DFT results

- sinoite (N2OSi2), vacant nitrogen site paired with carbon incorporated on the nitrogen sublattice, charge -1, spin 1/2, about C1 symmetry, nucleus: Si with 1 O at 1.64 Å and 2 N at 1.72 to 1.75 Å, with the most spin: HSE06 hybrid DFT spin density integrated over the atom's Voronoi cell 0.416 electrons, net s-electron spin within the atom's projector augmented-wave sphere 0.087 electrons, p-orbital spin population in the atom's PAW sphere 0.136 electrons, Nd↑ − Nd↓ in the atom's PAW sphere 0.009 electrons
- diamond cubic Si, vacancy paired with substitutional indium, charge 0, spin 1/2, about C2h symmetry, nucleus: Si with 3 Si at 2.35 to 2.38 Å and 1 In at 2.86 Å, with the most spin, mean of 2 alike: HSE06 hybrid DFT (remark: sensitive to the k-mesh) spin density integrated over the atom's Voronoi cell 0.199 electrons, net s-electron spin within the atom's projector augmented-wave sphere 0.021 electrons, p-orbital spin population in the atom's PAW sphere 0.072 electrons, Nd↑ − Nd↓ in the atom's PAW sphere -0.001 electrons
- β-Si3N4 (P63/m), S on N's site, charge -2, spin 1/2, on the N site with 3 Si at a mean 1.74 Å, about C1 symmetry, nucleus: Si with 4 N at 1.71 to 1.75 Å, 3.04 Å from the atom with the most spin: r2SCAN on HSE06 geometries (remark: this charge is never the stable one) spin density integrated over the atom's Voronoi cell 0.019 electrons
- ferroelectric orthorhombic HfO2, aluminum incorporated on the hafnium sublattice, charge +1, spin 1, about C1 symmetry, nucleus: Hf with 7 O at 2.08 to 2.22 Å, 2.16 Å from the atom with the most spin: PBEsol on HSE06 geometries (remark: a lower, rearranged state exists; the electron may be partly the host's own) spin density integrated over the atom's Voronoi cell -0.011 electrons
- hafnon (HfO4Si), vacant silicon site, charge +1, spin 3/2, about Cs symmetry, nucleus: Si with 5 O at 1.65 to 1.78 Å, part of the defect, 3.28 Å from the atom with the most spin: r2SCAN on HSE06 geometries (remark: this charge is never the stable one; a lower, rearranged state exists; the state is in doubt; the ground state is unsure) spin density integrated over the atom's Voronoi cell -0.016 electrons
- α-quartz SiO2 (P3221), Ge on Si's site next to a vacancy of O, charge +1, spin 1/2, about C1 symmetry, nucleus: Si with 4 O at 1.61 to 1.62 Å, 3.2 Å from the atom with the most spin: r2SCAN on HSE06 geometries (remark: this charge is never the stable one) spin density integrated over the atom's Voronoi cell 0.008 electrons
- 4H-CSi, nitrogen in an interstitial position paired with nitrogen in an interstitial position, 4H polytype, charge +1, spin 1/2, about C1 symmetry, nucleus: Si with 2 N at 1.67 to 1.73 Å and 3 C at 1.79 to 2.24 Å, 1.67 Å from the atom with the most spin: HSE06 hybrid DFT (remark: this charge is never the stable one) spin density integrated over the atom's Voronoi cell 0.007 electrons, net s-electron spin within the atom's projector augmented-wave sphere -0.002 electrons, p-orbital spin population in the atom's PAW sphere -0.006 electrons, Nd↑ − Nd↓ in the atom's PAW sphere 0.014 electrons
- InGaZnO4 (P2/m), N on O's site next to N on O's site, Ga and Zn ordered in rows, charge +3, spin 1/2, on the O site with 2 Ga and 2 Zn at a mean 1.99 Å and the O site with 1 Ga and 3 In at a mean 2.15 Å, about Cs symmetry, nucleus: Ga with 3 O at 1.80 to 1.83 Å and 1 N at 1.98 Å, 2.47 Å from the atom with the most spin: r2SCAN on HSE06 geometries spin density integrated over the atom's Voronoi cell 0.051 electrons